| formula | space group | system | functional | net magnetic moment μ [Bohr magnetons per atom] |
|---|---|---|---|---|
| CrAu3 | Pm-3m | spins up-up-down | DFT-r2SCAN | 0.37 |